First-principles data

- CrB2O4 in P21/c, double counting: following, kelvin: 600: PBEsol+DMFT at 600 K, paramagnetic DMFT band gap in the paramagnetic phase 3.4 eV, max. long-lived local moment m_z (DMFT, PM phase) 3.9 μB, maximum root-mean-square z component of the instantaneous local moment in DMFT 3.98 μB
- ordered Rb0.5Na2.5As in P-3m1: r2SCAN+rVV10 formation energy from the elements -0.49 eV per atom
- TlLaO2Cl2 in P4mm: r2SCAN+rVV10 net spin moment 0.00 μB/atom
- Eu3Be3AsP2 in P-62m: r2SCAN highest magnetic moment on any atom 6.91 μB, magnetization 1.60 T, abs((N_↑ − N_↓)/(N_↑ + N_↓)) at E_F 16 %, energy of the lowest non-ferromagnetic order relative to the ferromagnetic state 16 meV per magnetic atom